We ran PBEsol on an atomically thin sheet of Ga7AlTe4Se4 (remark: doubtful: the cell and its end members may not have kept one structure) and found that its alloy formation energy referenced to the corresponding Ga2TeSe and Al2TeSe sheets is -11.02 meV atom⁻¹.